Calculated properties

LiSr₂NTe (space group P4/mmm) by DFT-r2SCAN → energy offset between the first and second valence bands 0.00 eV
C₁₂H₂₀N₂OSi (space group P2₁) by r2SCAN+rVV10 → energy offset between the first and second valence bands 0.04 eV
Ca₄PS₂Cl (space group I4/mmm) by DFT-r2SCAN → energy offset between the first and second valence bands 0.00 eV
NaSmP₄O₁₂ (space group P2₁/c) by DFT-r2SCAN → energy offset between the first and second valence bands 0.00 eV
lanthanum bismuth oxide (LaBiO₃) (space group P2₁/c) by DFT-r2SCAN → energy offset between the first and second valence bands 0.00 eV
HgInBF₄ (space group C2/m) by r2SCAN+rVV10 → energy offset between the first and second valence bands 1.66 eV
RaGeN₂ (space group Cmce) by DFT-r2SCAN → energy offset between the first and second valence bands 0.00 eV
yttrium bismuth oxide (YBi₁₅O₂₄) (space group Pm) by DFT-r2SCAN → energy offset between the first and second valence bands 0.02 eV
Ba2YV3O11 (space group P21/c) by DFT-r2SCAN → energy offset between the first and second valence bands 0.00 eV
NaBiSn2Br8 (space group P2/m) by r2SCAN+rVV10 → energy offset between the first and second valence bands 0.40 eV
CaUO₂(SeO₃)₂ (space group P1̄) by DFT-r2SCAN → energy offset between the first and second valence bands 0.06 eV
potassium rhodium oxide (K₃RhO₄) (space group P1̄) by DFT-r2SCAN → energy offset between the first and second valence bands 0.03 eV
cesium rubidium platinum hydride (CsRbPtH₂) (space group R3m) by r2SCAN+rVV10 → energy offset between the first and second valence bands 0.00 eV
rubidium barium niobium oxide (RbBa₂Nb₃O₁₀) (space group P4/mmm) by DFT-r2SCAN → energy offset between the first and second valence bands 0.00 eV
Bi3O3(PO4) (space group C2/m) by DFT-r2SCAN → energy offset between the first and second valence bands 0.13 eV
yttrium copper sulfide (YCuS₂) (space group P3m1) by DFT-r2SCAN → energy offset between the first and second valence bands 0.00 eV